We ran r²SCAN + T-matrix and Boltzmann transport on Zn-site Ti (TiZn) in IGZO (R3m, no. 160) (ordered cell, q = +2, no phonon-electron scattering, isotropic average) (remark: this method missed its lab check on dopants that give free carriers; the defect's scattering is probably a little low; the real, disordered material conducts heat much less well) and found that its lattice thermal conductivity at room temperature for a defect concentration of 1 × 10¹⁷ cm⁻³ is 24.8 W/m-K, its phonon thermal conductivity at room temperature and a defect density of 1 × 10¹⁸ cm⁻³ is 24.7 W/m-K, its lattice thermal conductivity at room temperature for a defect concentration of 1 × 10¹⁹ cm⁻³ is 24.3 W/m-K, its phononic thermal conductivity at room temperature with 1 × 10²⁰ defects per cubic centimeter is 21.5 W/m-K and its lattice thermal conductivity at room temperature for a defect concentration of 1 × 10²¹ cm⁻³ is 13.9 W/m-K. We ran r2SCAN on the In-S pair (InHf–SO) in m-hafnium(IV) oxide (charge +3, at a 4-fold site of O, C1 symmetry, local vibrational mode: the highest of 2, mainly a stretch of O-S) (remark: its lab check passed, but had no case like this; may lie within the host's longitudinal optical band) and found that its Δω_harm (³²S → ³⁴S, defect S atom) is -6.7 cm^-1 and its change in harmonic vibrational frequency on ¹⁸O labelling of one ¹⁶O lying 1.59 Å from the S of the defect is -22.7 cm^-1. We ran ωB97M-V//ωB97X-D3(BJ) on the gas-phase dissociation Ga(SiCl3)Cl2⁺ → Ga(SiCl3)Cl + Cl⁺ (remark: not checked against measurements) and found that its dissociation energy at 0 K is 7.39 eV. When the surface reaction CH₃(a) → CH₂(a) + H(a) on the Si termination of hexagonal MoSi₂(101̄1) is calculated with RPBE//rev-vdW-DF2 (remark: not checked against measurements), the reaction energy with each species adsorbed separately is 0.07 eV. When the gas-phase reaction ZnH(SMe) → ZnH + SMe is calculated with a collision-limit estimate on r²SCAN-D4//PBE0-D3(BJ) (remark: not checked against measurements), the upper bound on log10(k∞/s⁻¹) at 200 °C is -18.1, the upper bound on log10(k∞/s⁻¹) at 300 °C is -12.0 and the upper bound on log10(k∞/s⁻¹) at 400 °C is -7.7. We ran HSE06 on the C-H pair (Cᵢ–Hᵢ) in 4H-carborundum (4H polytype, charge 0, spin 1/2, about Cs symmetry, nucleus: C with 1 H at 1.09 Å, 1 C at 1.40 Å and 2 Si at 1.81 Å, part of the defect, 1.4 Å from the atom with the most spin) and found that its isotropic ¹³C hyperfine coupling constant is -10.5 MHz, its b(¹³C) (where A∥ = a + 2b) is 8.71 MHz, its spin density integrated over the atom's Voronoi cell is 0.064 electrons and its p-projected spin magnetization within the atom's PAW sphere is 0.035 electrons. We ran harmonic transition-state theory on optB88-vdW//rev-vdW-DF2 on the reaction Ti(N(CH3)2)2(NH3)* → Ti(N(CH3)2)2(NH2)* + H* on N/Ti-terminated TiN(100) (remark: the same calculation in rev-vdW-DF2 missed its lab check on barriers; the barrier may be too low, as DFT didn't follow the whole path) and found that its log10 of the forward rate constant in s⁻¹ at 200 °C is 9.2, its log10 of the forward rate constant in s⁻¹ at 300 °C is 9.7, its log10 of the forward rate constant in s⁻¹ at 400 °C is 10.1 and its log10 kb (s⁻¹ per site, unit coverages) at 300 °C is 4.9. We ran LAK on r²SCAN geometries on the 18 In atoms in amorphous ternary oxide containing indium and zinc in a mole ratio of 1 to 3 (sample 3, generated by quenching, no defect introduced) (remark: such values missed their lab check, which had only other elements; a learned potential made the glass) and found that its average absolute nuclear quadrupole coupling constant C_Q of ¹¹⁵In across all sites is 183 MHz, its average magnitude of C_Q(¹¹⁵In) for the 10 In atoms bonded to 5 O is 178 MHz and its average magnitude of C_Q(¹¹⁵In) for the 8 In atoms bonded to 6 O is 188 MHz.